Simulation summary

Within transition-state theory on rev-vdW-DF2//r2SCAN+rVV10 (no better than guessing on published processes), the initial uptake of bis(cyclopentadienyl)dimethylhafnium after the inhibitor bis(dimethylamino)dimethylsilane (100 Pa; a layer with a one-molecule gap in each cell wherever it stays) on bare Cu(111) vs. a-SiO₂ (4.1 OH/nm²) (partial pressure of the precursor: 10 Pa) (remark: this method missed its lab check on sticking probabilities; first steps on ideal surfaces, not a film's selectivity; one patch of a glass that a learned potential made; the limits are for a further step that takes 1 s or no time; the slab has a lower form; this approach missed its lab check on selectivity; uptake on Cu(111) may be too high; uptake on SiO2 is rough) is found to have a lower bound on log10(r_uptake on Cu(111) / r_uptake on SiO₂) at 150 °C of -5.6, a lower bound on log10(r_uptake on Cu(111) / r_uptake on SiO₂) at 250 °C of -4.8, an upper limit of log10(R_Cu(111)/R_SiO₂) for uptake at 150 °C of 0.0 and an upper limit of log10(R_Cu(111)/R_SiO₂) for uptake at 250 °C of -0.1.